First-principles data

Within DFT (r2SCAN), the La₃PtGe₂(101) surface (Pnma) is found to have a surface energy of 0.74 J/m².

Within DFT (r2SCAN), the ZrVSi(001) surface (I4/mmm) is found to have a surface energy of 1.87 J/m².

the Zr₁₂P₁₃Se₁₁(010) surface (Pmm2) was studied in r²SCAN+rVV10, where its surface energy equals 1.10 J/m².

Within r²SCAN+rVV10, the Bi₂NF₃(110) surface (P-4m2) (remark: perhaps lowered by a distortion) is found to have a surface energy of 0.31 J/m².

Within DFT (r2SCAN), the (111) surface of LiLu2Pt (Fm-3m) (another cut) is found to have a surface energy of 1.06 J/m².

the AcRh₃B₂(10-11) surface (P6/mmm) was studied in DFT (r2SCAN), where its surface energy equals 1.14 J/m².

the Pt₃Zn(10-1) surface (P2/m) was studied in DFT (r2SCAN), where its surface energy equals 1.57 J/m².

The (110) surface of BaPd4Cd (Cmmm) was studied in DFT (r2SCAN), where its surface energy equals 1.07 J/m².

the KPt₂P₂(11-1) surface (C2/m) was studied in DFT (r2SCAN), where its surface energy equals 0.42 J/m².

the BaAuH(11-20) surface (P6₃/mmc) was studied in r²SCAN+rVV10, where its surface energy equals 0.53 J/m².

the La₂OsSiAs(20-1) surface (C2/m) was studied in DFT (r2SCAN), where its surface energy equals 0.78 J/m².

Within DFT-PBE, the shandite-type Ni₃Tl₂S₂(0001) surface (another cut, no spin) is found to have a surface energy of 0.22 J/m².

the AcSe(100) surface (Fm-3m) was studied in DFT-PBE, where its surface energy equals 0.45 J/m².

Within DFT-PBE, the (111) surface of SrCaPt (F-43m) is found to have a surface energy of 0.49 J/m².

Within r²SCAN+rVV10, the BaInGeH(01-12) surface (P-3m1) (remark: may be polar) is found to have a surface energy of 0.81 J/m².

Within DFT-PBE, the La₂AgIn(110) surface (Fm-3m) is found to have a surface energy of 0.72 J/m².